Within rev-vdW-DF2, interstitial nitrogen beneath the stepped Mo(321) surface (3 N* per cell, areal density 5.4 nm⁻², weakest-binding one moved to its minimum-energy site in the first 2.15 Å under the surface, other N* staying adsorbed) (remark: this method missed its lab check on pure metals) is found to have an energy relative to N on the surface of 1.11 eV.